* orthorhombic GdAlO3: Boltzmann equation in r2SCAN off-diagonal share of the lattice thermal conductivity at room temperature from r2SCAN Boltzmann transport 6.55 %, mean fractional phonon linewidth ⟨Γ/ω⟩ at room temperature from r²SCAN 1.8 %